Simulation summary

monoclinic AuAgC2N2S2 (Cc, No. 9) by OFR2 (remark: doubtful: it includes the strain energy of another functional's geometry) -> energy of mixing ΔE_mix (reference states: AgCNS and AuCNS, both in space group C2/c) 1.871 meV/atom